At the r²SCAN level, Ge on Y's site next to a vacancy of O in cubic Y2O3 (space group Ia-3) (in its lowest form at each charge) (remark: not checked against measurements) shows a transition level above valence band (+1/-1) of 3.55 eV, a pressure coefficient of the transition level's height above the valence band (+1/-1) of 27 meV/GPa and a pressure coefficient of the transition level's depth below the conduction band (+1/-1) of 1 meV/GPa. According to r²SCAN, the recoil ejection of AlF2 from the surface of amorphous Al2O3 with fluorine, reconstructed (outward kick normal to the surface on all of AlF2 including shared ligands, 4 Al-O and 2 F-Al bonds to the surface, Al 2.99 Å below the highest atom, A = 1.11 nm², T = 0 K) (remark: a learned potential made the glass) has a mean Bader charge of the O bonded to it (before the kick) of -1.65 e. At the HSE06 on r2SCAN+rVV10 geometries level, Ba-W co-doped m-HfO2 (P21/c), 3.12 cat% Ba and 3.12 cat% W (stress-free, Hf30BaWO64 SQS supercell, one configuration) (remark: not checked against measurements) shows a highest filled level relative to the polar Pca21 phase's (aligned at the anions) of 0.06 eV and a lowest empty level relative to the polar Pca21 phase's (aligned at the anions) of -0.15 eV. According to r2SCAN molecular dynamics, the recoil ejection of Zn(SH) from the surface of zinc-blende ZnS(110), with one H2S for each top Zn, a third of them split into SH and H (1.22 nm² cell, 0 K, initial velocity along the outward normal given to the whole Zn(SH) unit, which is anchored by 3 Zn-S bonds and whose Zn sits 2.71 Å below the top atom) (remark: not checked against measurements) has an outward kinetic energy left to the Zn(SH) once it has escaped (estimated after a recoil of 10.83 eV) of 0.23 eV and an outward kinetic energy left to the Zn(SH) once it has escaped (estimated after a recoil of 11.79 eV) of 3.42 eV. According to HSE, Sc_Hf-Mg_Hf in m-HfO2 (charge 0, spin 1/2, about C1 symmetry, nucleus: Sc with 7 O at 2.10 to 2.28 Å, part of the defect, 2.28 Å from the atom with the most spin) (remark: not checked against measurements) has a quadrupole coupling eQVzz/h of ⁴⁵Sc of -18.0 MHz and a field-gradient asymmetry η of 0.20. According to harmonic transition-state theory on optB88-vdW//rev-vdW-DF2, the reaction Ru(C2H5)Cp(CO)2* + O* → Ru(cyclo[CCHCHCHCH])(C2H5)(CO)2* + OH* on Ru(10-15) (remark: the same calculation in rev-vdW-DF2 missed its lab check on barriers; an adsorbate's ring lies on the surface, and has nearly left its metal) has a log10 of the backward rate constant in s⁻¹ (300 °C, per site at unit coverages) of -8.8. According to HSE, F on C's site next to Sc on Si's site in 4H-SiC (space group P63mc) (in its lowest form at each charge) (remark: not checked against measurements) has a relaxation volume (charge +1, Fermi level at the valence band top) of 11.3 Å³, a relaxation volume (charge +1, Fermi level at the conduction band bottom) of 11.6 Å³, a slope of the formation energy with tensile biaxial strain in the (001) plane (charge +1, Fermi level at the valence band top) of -324 meV/%, a slope of the formation energy with tensile strain under uniaxial stress along [100] (charge +1, Fermi level at the valence band top, minimum over orientations) of -141 meV/% and a slope of the formation energy with tensile strain under uniaxial stress along [100] (charge +1, Fermi level at the valence band top, maximum over orientations) of -103 meV/%. According to binary-encounter-Bethe (BEB) theory on G0W0 levels//ωB97X-D3(BJ), gaseous IrCp(CO)(py) (name: carbonyl(cyclopentadienyl)(pyridine)iridium) (remark: not checked against measurements) has a total electron-impact ionization cross section at 8 eV of 1.04 Å², a total electron-impact ionization cross section at 10 eV of 2.86 Å², a total electron-impact ionization cross section at 12 eV of 5.21 Å², a total electron-impact ionization cross section at 15 eV of 9.36 Å², a total electron-impact ionization cross section at 20 eV of 17.0 Å² and a total electron-impact ionization cross section at 30 eV of 28.0 Å². According to rev-vdW-DF2, CH2 adsorbed at Ir(111) with 2.5 nm⁻² of pre-adsorbed Me-amd (1.61 nm² cell, Me-amd: N,N'-dimethylacetamidinate) has a shortest bond from adsorbate C to surface Ir of 2.08 Å and a longest C-H bond length within the adsorbate of 1.11 Å. At the r²SCAN level, Li_Ga-Cl_O in β-Ga2O3 (space group C2/m, monoclinic) (defect charge -1, 4-fold Ga site (Ga–O 1.84–1.87 Å) and 3-fold O site (O–Ga 1.84–1.94 Å)) shows a Bader charge of O (mean over 3 atoms 2.2 Å from the defect's centre) of -1.32 e, a Bader charge of Ga (mean over 2 atoms 3.0 Å from the defect's centre) of 1.91 e, a Bader charge of Ga (mean over 2 atoms 3.1 Å from the defect's centre) of 1.95 e, a Bader charge of O (mean over 2 atoms 3.1 Å from the defect's centre) of -1.30 e, a Bader charge of Ga (mean over 2 atoms 3.6 Å from the defect's centre) of 1.98 e and a Bader charge of Ga (one atom 3.7 Å from the defect's centre) of 1.99 e. At the RPBE level, S diffusion along the coincidence interface of Cu(111) with Ta-terminated trigonal Ta2N(0001) (lattices matched 13:9 by surface cells, in-plane rotation 13.9°, Ta2N lattice strained to fit by -1.2% and -1.2%) (remark: the same calculation in r2SCAN missed its lab check; an idealized interface) shows an activation energy including any defect formation (along [-101]) of 1.39 eV, an activation energy including any defect formation (along [1-21]) of 1.39 eV, an activation energy in the easiest direction minus the bulk's of 0.11 eV and an activation energy in the easiest direction minus the bulk's, plus the segregation energy of -0.96 eV. At the HSE06 on r2SCAN geometries level, an In atom (bonded to 6 O; 3.85 Å from the defect) at an O vacancy with one H 3.6 Å away (charge -1; as H on metal; the missing O was bonded to 3 In and 1 Ga; the metals nearest to the vacant site are Zn at 1.5 Å, Ga at 1.6 Å, In at 2.5 Å, Zn at 2.8 Å and Zn at 3.5 Å) in amorphous In-Ga-Zn oxide (In:Ga:Zn = 3:1:2) (remark: such values missed their lab check, which had only other elements; a learned potential made the glass; it may ionize in a larger cell; metals trap two of the electrons, and in HSE06 such forms are almost never as stable as charge +1) shows a quadrupole coupling C_Q of ¹¹⁵In of -261 MHz. At the HSE06 on r2SCAN geometries level, an O atom (bonded to 1 Ga and 3 Zn; 2.66 Å from the defect) at an O vacancy holding two H (charge 0; as two H on metals; the missing O was bonded to 4 Zn; nearest metals Zn at 2.0 Å, Zn at 2.1 Å, Zn at 2.4 Å, Zn at 2.8 Å and Zn at 2.9 Å) in amorphous GaZnO_x (Ga/Zn = 1/5) (remark: such values missed their lab check; a learned potential made the glass; includes a lasting rearrangement of the glass) shows a quadrupole coupling C_Q of ¹⁷O of 2.94 MHz. According to HSE06+D3(BJ)//r2SCAN+rVV10, a single Ni adatom on monolayer 1T-SnS2 (remark: the same calculation in r2SCAN+rVV10 missed its lab check on metal adatoms) has an adsorption energy from the free atom (negative if bound) of -3.397 eV. According to r2SCAN+rVV10//rev-vdW-DF2, the reaction Si2Cl6* → 2 SiCl3* on Si-terminated NiSi2(111) precovered with 15.6 Si per nm² (1.15 nm² cell) (remark: the same calculation in rev-vdW-DF2 missed its lab check on clean surfaces' barriers; a lower path, on which other bonds change too, may exist; only an estimate, as no saddle converged; the clean surface's value is doubtful; further bonds break past the saddle; it binds differently on the clean surface) has an energy of the transition state less that on the clean surface, both relative to the gas of 1.52 eV. According to r2SCAN on r2SCAN+rVV10 geometries, one He atom in In2O3 (amorphous) (energetically preferred site in one glass model, centered 2.28 Å from the nearest atom of the unperturbed network, closest approach He–In at 2.36 Å) (remark: not checked against measurements; a learned potential made the glass) has a solution energy (from the free gas, negative if bound) of 0.52 eV. At the r2SCAN+rVV10 level, a loss peak (mostly the O-H stretch of hydrogen-bonded OH bonded to two Zn) in the infrared difference spectrum (after less before, reacting groups only, field normal to the surface, 20 cm-1 line width) of the step O-H* + O-AlCl2* → (O)2AlCl* + HCl (earlier: AlCl3 monomer binds at O-H and loses Cl as HCl) on amorphous InGaZnO4 with 6.9 OH per nm² (1.2 nm² cell) (remark: not checked against measurements; one small patch, and a learned potential made the glass; other bonds also changed, which the equation doesn't show; the product may have lower forms) shows an infrared intensity lost (per cell, as that of one line of the same height) of 9.2 km/mol. According to G0W0@ωB97X-D3(BJ)//ωB97X-D3(BJ), gaseous TiCp(NMe2) (name: (cyclopentadienyl)(dimethylamido)titanium) (remark: not checked against measurements) has a binding energy of occupied level 13 (counted from the highest, with levels of like energy grouped) of 15.5 eV, a binding energy of occupied level 14 (counted from the highest, with levels of like energy grouped) of 17.4 eV, a binding energy of occupied level 15 (counted from the highest, with levels of like energy grouped) of 17.8 eV, a binding energy of occupied level 16 (counted from the highest, with levels of like energy grouped) of 19.6 eV, a binding energy of occupied level 17 (counted from the highest, with levels of like energy grouped) of 22.4 eV and a binding energy of occupied level 18 (counted from the highest, with levels of like energy grouped) of 26.7 eV. At the rev-vdW-DF2 level, the activated complex for nitrogen diffusion into the (110) face of RuAl terminated by aluminum and ruthenium (N adlayer at 5.3 atoms nm⁻², 4 per cell, its weakest-bound atom between the most stable site no deeper than 2.15 Å and the most stable site 2.15–4.3 Å deep, other adatoms left on the surface) shows a height of N above the clean surface's top atoms of -2.84 Å, a distance from N to the nearest Ru of 1.86 Å, a distance from N to the nearest Al of 1.88 Å, a distance from N to the nearest other N of the layer of 4.43 Å and a Bader charge of N of -1.55 e. At the r2SCAN with semicore states level, an O atom (bonded to 2 Ga and 1 Zn at 1.84 to 1.97 Å) in amorphous GaZnO_x (Ga/Zn = 2/1) (quenched structure 8, no defects) (remark: such values missed their lab check; a learned potential made the glass) shows a quadrupole coupling C_Q of ¹⁷O of 5.18 MHz. According to HSE06 + one-dimensional multiphonon theory, V_Si-Zr_Si in α-quartz SiO2 (space group P3221, trigonal) (total magnetization (μB): 0 for q = 0, 1 for q = -1) (remark: a lower electronic state was found; the carrier changes its orbital on the way; one vibration describes it poorly; near or past the s-wave limit, so it only shows fast capture; such values missed their lab check badly, and real capture can be far faster) has a direct multiphonon capture cross-section at 300 K (hole capture at charge -1) of 6.8e-12 cm², a direct multiphonon capture cross-section at 150 K (hole capture at charge -1) of 1.4e-11 cm², a direct multiphonon capture cross-section at 450 K (hole capture at charge -1) of 4.4e-12 cm², a direct multiphonon capture coefficient at 300 K (hole capture at charge -1) of 3.8e-05 cm³/s and an activation energy of the capture cross-section near 300 K (hole capture at charge -1) of -0.03 eV. According to r2SCAN on r2SCAN+rVV10 geometries, an N atom (in C6H18HfN3; bonded to 2 C and Hf, and to Ge of the surface) of the adsorbed product of the step Hf(NMe2)3* → Hf(NMe2)2* + NMe2* (earlier: Hf(NMe2)4 dissociates at its bond to NMe2) on bare Ge(100) slab with p(2×2) dimer buckling (coverage 0.78 × 10¹⁴ cm⁻²) (remark: the product may have lower forms) has a Bader charge of N (ground state) of -1.30 e, a Bader charge of N (with the core hole, counting its charge) of -1.22 e and an adsorbate's gain of Bader electrons with the core hole (which overstates the charge transfer) of 0.42. According to r²SCAN, V_Hf-Si_Hf in hafnon (HfSiO4) (charge -4, C2 symmetry, local vibrational mode: the 2nd highest of 3 found about its light atoms, in a phonon gap) has a share of the mode's kinetic energy (on the defect's Si) of 0.25, a share of the mode's kinetic energy (on an O 1.59 Å from the defect's Si, the higher in share of 2 such) of 0.10, a share of the mode's kinetic energy (on an O 1.59 Å from the defect's Si, the lower in share of 2 such) of 0.10, a share of the mode's kinetic energy (on a nearby Si, the highest in share of 4 such) of 0.09, a share of the mode's kinetic energy (on a nearby Si, the 2nd highest in share of 4 such) of 0.09 and a share of the mode's kinetic energy (on a nearby Si, the 3rd highest in share of 4 such) of 0.06. At the r²SCAN level, Re on Sn's site in rutile SnO2 (space group P42/mnm) (net spin 1 μB at charge +2 and 2 μB at charge +1) (remark: such barriers missed their lab check, and real ones can be far lower) shows a classical capture barrier from the configuration-coordinate curves (electron capture at charge +2) of 0.00 eV, a Marcus capture barrier (electron capture at charge +2) of 0.00 eV, a classical capture barrier from the configuration-coordinate curves (hole capture at charge +1) of 0.06 eV and a Marcus capture barrier (hole capture at charge +1) of 0.06 eV.